First-principles data

Formula, Space group, Case, Method, Calculated band gap [eV]
tetragonal BeBa2N2, No. 139, uniaxial strain ε = -1.5% along [100], DD-RSH-CAM+SOC, 2.05
orthorhombic InSc2N3, No. 71, "+1.6% equibiaxial strain in (010), other strain components zero", DFT (PBEsol), 1.06